DFT results

We ran GGA-PBEsol on CsRbMnHgF6 (space group F-43m) (remark: doubtful: the cell and its end members may not have kept one structure) and found that its energy of mixing from Rb2MnHgF6 and Cs2MnHgF6 in the Fm-3m structure is 0.984 meV/atom.